Simulation summary

crystal & case & theory & remark & result \\
\hline
W(110) (clean surface) & reaction Hf(NMe2)4 → C8H23HfN4* + H* (by C-H scission; Hf(NMe2)4 = tetrakis(dimethylamido)hafnium) at a full inhibitor layer of trimethylamine (bound by NMe3 → C3H8N* + ½ H2; 3.4 per nm²), less one molecule per cell,, 1.48 nm² cell, gas at 10 Pa & transition-state theory on rev-vdW-DF2//r²SCAN+rVV10 & not checked against measurements; assumes that the H is carried off; with estimated vibrations & log₁₀ of the net reaction rate per surface site (s⁻¹) at 150 °C, side reactions ignored -9.4; log₁₀ of the net reaction rate per surface site (s⁻¹) at 250 °C, side reactions ignored -8.9; log₁₀ of the net reaction rate per surface site (s⁻¹) at 350 °C, side reactions ignored -8.5 \\
amorphous SiO2 with 4.1 OH/nm² & reaction [C2H3O2]* + HfI4 → I* + [C2H3O2]HfI3 at a full inhibitor layer of acetic acid (bound by AcOH + OH* → C2H3O2* + H2O; 3.4 per nm²), less one molecule per cell,, 1.45 nm² cell, gas at 10 Pa & transition-state theory on r²SCAN+rVV10 & not checked against measurements; one patch of a glass that a learned potential made; the slab has a lower form; with estimated vibrations & log₁₀ of the net reaction rate per surface site (s⁻¹) at 150 °C, side reactions ignored -8.0; log₁₀ of the net reaction rate per surface site (s⁻¹) at 250 °C, side reactions ignored -4.6; log₁₀ of the net reaction rate per surface site (s⁻¹) at 350 °C, side reactions ignored -4.0 \\
amorphous Al2O3 with 7.2 OH/nm² & reaction SiMe3(NMe2) → SiMe3* + NMe2* (SiMe3(NMe2) = (dimethylamino)trimethylsilane), 1.11 nm² cell, gas at 10 Pa & transition-state theory on HSE06-D3(BJ)//r²SCAN+rVV10 & r2SCAN+rVV10 missed its lab check on sticking probabilities; one patch of a glass that a learned potential made; the product can fall back, so it assumes a further step that takes 1 s; the slab has a lower form; with estimated vibrations & log₁₀ of the net reaction rate per surface site (s⁻¹) at 150 °C, side reactions ignored -17.3; log₁₀ of the net reaction rate per surface site (s⁻¹) at 250 °C, side reactions ignored -17.0; log₁₀ of the net reaction rate per surface site (s⁻¹) at 350 °C, side reactions ignored -16.8; log₁₀ of the net reaction rate per surface site (s⁻¹) at 450 °C, side reactions ignored -16.7 \\
amorphous Si3N4, surface groups: 4.3 NH2/nm² + 4.3 NH/nm² & reaction RuO4 → RuO4* (in which the surface's Si-N bond parts) at a full inhibitor layer of HCOOH (bound by HCOOH + NH2* → CHO2* + NH3; 4.3 per nm²), less one molecule per cell,, 1.16 nm² cell, gas at 10 Pa & transition-state theory on r²SCAN+rVV10 & not checked against measurements; a higher saddle may lie on the way; from a constrained structure, not a true saddle; its edge-sharing tetrahedra may be unusually reactive; one patch of a glass that a learned potential made; other bonds change too; the product can fall back, so it assumes a further step that takes 1 s; the slab has a lower form; with estimated vibrations & log₁₀ of the net reaction rate per surface site (s⁻¹) at 150 °C, side reactions ignored -22.1; log₁₀ of the net reaction rate per surface site (s⁻¹) at 250 °C, side reactions ignored -17.8; log₁₀ of the net reaction rate per surface site (s⁻¹) at 350 °C, side reactions ignored -15.8 \\